DFT results

optB88-vdW//rev-vdW-DF2 run on the reaction CH2CCHC* → CH2C* + CHC* on Ir(111) precovered with 3.9 N per nm², 1.03 nm² cell (remark: the same calculation in rev-vdW-DF2 missed its lab check on clean surfaces' barriers) finished: activation barrier from the adsorbed reactant = 1.46 eV, reverse activation barrier from the separately adsorbed products = 1.01 eV, energy of the transition state less that on the clean surface, both relative to the gas = 0.80 eV
r2SCAN+rVV10//rev-vdW-DF2 run on reaction MoH2Cp2* → MoH2(Cp)* + (Cp)* on Mo(110) precovered with 11.4 NH per nm², lateral cell area: 1.75 nm² (remark: the same calculation in rev-vdW-DF2 missed its lab check on clean surfaces' barriers; it may split as it lands) finished: activation barrier from the adsorbed reactant = 1.86 eV
rev-vdW-DF2 run on the reaction CH2CCHCC* → CHCCHCC* + H* on Al-terminated NiAl(100) (remark: this method missed its lab check) finished: activation barrier from the adsorbed reactant = 0.89 eV
optB88-vdW//rev-vdW-DF2 run on Rh(acac)3* -> Rh(acac)2* + acac* on Rh(211), NH precoverage 5.6 per nm², 1.78 nm² cell, acac: acetylacetonate (remark: the same calculation in rev-vdW-DF2 missed its lab check on clean surfaces' barriers; DFT didn't follow the whole path) finished: activation barrier from the adsorbed reactant = 1.28 eV
rev-vdW-DF2 run on reaction Ru(C2H5)Cp(CO)2* → Ru(C2H4)Cp(CO)2* + H* on Ru(10-15) precovered with 8.9 O per nm², lateral cell area: 1.69 nm² (remark: this method missed its lab check on clean surfaces' barriers; the layer rearranges into a higher form than its reference, and a lower one may exist; the layer has a lower arrangement that the search missed; the search may have missed a lower arrangement of the layer; further bonds break past the saddle) finished: activation barrier from the adsorbed reactant = 1.41 eV
optB88-vdW//rev-vdW-DF2 run on reaction Ru(chd)(CO)3* → Ru(chd)(CO)2* + CO* on Al-terminated RuAl(100) precovered with 1.9 CH3CH(CH2)CH3 per nm², 1.61 nm² cell, chd: 1,3-cyclohexadiene (remark: the same calculation in rev-vdW-DF2 missed its lab check on clean surfaces' barriers; DFT didn't follow the whole path) finished: activation barrier from the adsorbed reactant = 0.41 eV, energy of the transition state less that on the clean surface, both relative to the gas = -0.28 eV
optB88-vdW//rev-vdW-DF2 run on CH3CHCH2N(CH3)CH3* → CH3CHCH2* + N(CH3)2* on the Al/Cu-terminated θ-CuAl2(101) surface (remark: the same calculation in rev-vdW-DF2 missed its lab check) finished: activation barrier from the adsorbed reactant = 1.10 eV
optB88-vdW//rev-vdW-DF2 run on the reaction CH3F* → CH3* + F* on Pt(111) (remark: the same calculation in rev-vdW-DF2 missed its lab check) finished: activation barrier from the adsorbed reactant = 1.75 eV, energy of the transition state relative to the gas-phase reactant = 1.47 eV
optB88-vdW//rev-vdW-DF2 run on reaction Co(acac)2* → Co(CH3C(O)CHC(CH2)O)(acac)* + H* on Si-terminated CoSi2(111) precovered with 6.1 Co per nm², 1.49 nm² cell, acac: acetylacetonate (remark: the same calculation in rev-vdW-DF2 missed its lab check on clean surfaces' barriers) finished: activation barrier from the adsorbed reactant = 0.69 eV, energy of the transition state relative to the gas-phase reactant = -2.62 eV, energy of the transition state less that on the clean surface, both relative to the gas = -1.04 eV
rev-vdW-DF2 run on reaction Ni(CH2CHCH2)(Cp)* → Ni(Cp)* + CH2CHCH2* on Ni/Si-terminated NiSi(111) precovered with 4.3 I per nm², lateral cell area: 1.16 nm² (remark: this method missed its lab check on clean surfaces' barriers; the layer rearranges into a higher form than its reference, and a lower one may exist) finished: activation barrier from the adsorbed reactant = 1.13 eV